Simulation summary

formula, space group, case, theory, result
Y2CuZn4Al3, P-4m2, -, r2SCAN, colour CIELAB (L*) 76; colour CIELAB (a*) 0.00; colour CIELAB (b*) 1; colour CIELAB (C*) 1
Fe3Mn3O16Te2, P1, -, r²SCAN+U, formation energy -1.5 eV/atom
bismuth scandium oxide (BiScO4), P2/c, -, r2SCAN, electron density of states mass 0.44 m_e; effective density of conduction states at 300 K 7.4e+18 per cm³; distance to the next conduction band 1.43 eV; hole mass 3.1 m_e; hole density of states mass 5.5 m_e; effective density of valence states at 300 K 3.2e+20 per cm³
HfNbPt4 intermetallic, C2/m, -, r2SCAN, permittivity at 633 nm (ε1) 16; permittivity at 633 nm (ε2) 15
RbCuVTe3, P21/m, -, r²SCAN+rVV10, field gradient Vzz (Rb) -3.22 ×10²¹ V/m²; field gradient's asymmetry (Rb) 0.28; quadrupole coupling size (Rb) 10.4 MHz; highest NQR line (Rb) 5.26 MHz; field gradient Vzz (Cu) -1.16 ×10²¹ V/m²; field gradient's asymmetry (Cu) 0.47
B3FMg5O9, Pnma, -, r2SCAN, bulk modulus 133 GPa
HfPd6Ga intermetallic, P4/mmm, -, r2SCAN, states at the Fermi level 0.29 per eV per atom
C24H32Cl2N8O2Pt, P-1, -, r²SCAN+rVV10, energy above hull 264 meV/atom; cohesive energy 4.62 eV/atom; density 1.81 g/cm³; formation energy with spin-orbit coupling -0.088 eV/atom
Sc2NbPd9 intermetallic, P4/mmm, -, r2SCAN, plasma frequency 3.21 eV; rms Fermi velocity 6.28 ×10⁵ m/s; resistivity times mean free path 32.1 ×10⁻¹⁶ Ω m²; lowest plasma frequency 2.95 eV; highest plasma frequency 3.33 eV; resistivity times mean free path along best axis 29.9 ×10⁻¹⁶ Ω m²
AlAsCa2Ge, P21/m, -, r2SCAN, "electrons per atom (filled shells, Al 3p) 2.1; electrons per atom (filled shells, Ge 4s) 1.4; band centre from the valence band top (filled shells, Ge 4s) -8.14 eV; electrons per atom (filled shells, Ge 4p) 3.7; band centre from the valence band top (filled shells, Ge 4p) -2.21 eV; electrons per atom (filled shells, As 4s) 1.7"
yttrium bismuth phosphide (Y5Bi4P), I4/m, -, r²SCAN+rVV10, plasma frequency 2.20 eV; rms Fermi velocity 6.61 ×10⁵ m/s; resistivity times mean free path 68.9 ×10⁻¹⁶ Ω m²; lowest plasma frequency 2.18 eV; highest plasma frequency 2.20 eV; resistivity times mean free path along best axis 67.8 ×10⁻¹⁶ Ω m²
H3O13P3Zr2, C2, -, r2SCAN, "electrons per atom (filled shells, Zr 4d) 1.7; band centre from the valence band top (filled shells, Zr 4d) -3.90 eV; electrons per atom (filled shells, H 1s) 0.4; band centre from the valence band top (filled shells, H 1s) -8.69 eV; electrons per atom (filled shells, P 3p) 1.0; band centre from the valence band top (filled shells, P 3p) -5.03 eV"
cesium strontium calcium chloride (Cs3Sr2CaCl9), P-3m1, -, HSE06, theoretical least direct gap 6.65 eV; theoretical band gap with spin-orbit coupling 6.52 eV
CaO6SrTiZr, F-43m, -, r2SCAN, volume 13 Å³/atom
In3Ga4Sn, Pmmn, 119Sn Mössbauer spectrum, r2SCAN, isomer shift against CaSnO3 or SnO2 (Sn) 2.88 mm/s; quadrupole splitting (Sn) -0.32 mm/s; field gradient Vzz (Sn) 3.79 ×10²¹ V/m²; field gradient's asymmetry (Sn) 0.23
C18H12F4, P-1, -, r²SCAN+rVV10, elastic constant (C11) 21.6 GPa; elastic constant (C12) 16.1 GPa; elastic constant (C13) 8.3 GPa; elastic constant (C22) 29.6 GPa; elastic constant (C23) 10.5 GPa; elastic constant (C33) 15.4 GPa
Li2YbGeOS3, Cm, -, r2SCAN, "electrons per atom (filled shells, Yb 5d) 1.0; band centre from the valence band top (filled shells, Yb 5d) -5.04 eV; electrons per atom (filled shells, Yb 4f) 13.9; band centre from the valence band top (filled shells, Yb 4f) -0.07 eV; electrons per atom (filled shells, Ge 4s) 1.0; band centre from the valence band top (filled shells, Ge 4s) -11.35 eV"
IrPd2In3 intermetallic, Cmmm, -, r2SCAN, theoretical band gap 0.0 eV
Cu2RuCl6, R-3, -, r²SCAN+rVV10, mean Bader charge (Cu) 0.79 e; mean Bader charge (Ru) 1.27 e; mean Bader charge (Cl) -0.47 e
vanadium arsenide (VAs), I41md, -, r2SCAN, states at the Fermi level 0.19 per eV per atom
Ba3SrMg2Si4O14, Cm, -, r²SCAN shifted to the HSE06 gap, onset of direct absorption at 1 per μm 6.79 eV; theoretical onset above band gap 0.51 eV; onset of direct absorption at 10 per μm 7.49 eV; direct absorption at 589 nm 0.00 per μm; efficiency of an ideal solar cell 0.5 μm thick by direct absorption 0.0 %
hafnium zirconium antimonide (HfZr2Sb2), P4/mbm, -, r2SCAN, interband ε2 (3 eV) 13; interband ε2 (5 eV) 12
sodium rhodium oxide (Na5RhO4), C2/m, -, r2SCAN, distance to the next valence band of its spin 0.59 eV
potassium sodium platinum phosphide (KNaPtP2), Cmcm, -, r2SCAN, bulk modulus 33 GPa
Li2FeCr(PO4)2, P21/m, -, r²SCAN+U, mean Bader basin volume (Li) 3.1 Å³; mean Bader basin volume (Fe) 10.1 Å³; mean Bader basin volume (Cr) 10.8 Å³; mean Bader basin volume (P) 2.8 Å³; mean Bader basin volume (O) 14.4 Å³
magnesium platinum aluminum germanide (Mg3PtAl3Ge2), P-62m, -, r2SCAN, states at the Fermi level per eV per atom of its element (Pt 5d) 0.042; states at the Fermi level per eV per atom of its element (Al 3p) 0.18; states at the Fermi level per eV per atom of its element (Ge 4s) 0.008; states at the Fermi level per eV per atom of its element (Ge 4p) 0.37
LaY2Ru2, P4/mbm, -, r2SCAN, wavelength (dip in reflectance) 440 nm; reflectance (dip in reflectance) 56 %
Ra3InS4Cl, I4/mcm, -, r²SCAN+rVV10, field gradient Vzz (In) -4.22 ×10²¹ V/m²; field gradient's asymmetry (In) 0.00; quadrupole coupling size (In) 78.9 MHz; highest NQR line (In) 13.1 MHz; field gradient Vzz (S) 7.68 ×10²¹ V/m²; field gradient's asymmetry (S) 0.21
lithium cerium fluoride (Li2CeF6), P-31m, -, r2SCAN, nearest neighbours (Li–F) 2.00 Å; nearest neighbours (Ce–F) 2.18 Å
Sr2Mg6Zn intermetallic, C2/m, -, r2SCAN, resistivity times mean free path along worst axis 20.4 ×10⁻¹⁶ Ω m²
Gd5In3 intermetallic, I4/mcm, -, r2SCAN, theoretical band gap 0.0 eV
PdAu2F8, C2/m, -, r²SCAN+rVV10, hole density of states mass 3.7 m_e; effective density of valence states at 300 K 1.8e+20 per cm³; distance to the next valence band of its spin 0.60 eV